According to r²SCAN, Ga2 O6 Ti1 Zn1 [Cm, #8] has a density of 5.47 g/cm³, an energy above competing phases of 39 meV/atom and a cohesive energy of 5.26 eV/atom.
At the HSE06 level, Fe4 Mg1 O7 [C2/c, #15] shows an energy of formation of -1.90 eV per atom.